## Li2CaLuMgAlN4 (space group Pc)
DFT-HSE06 results
calculated minimum direct band gap: 2.06 eV
calculated band gap with SOC: 2.01 eV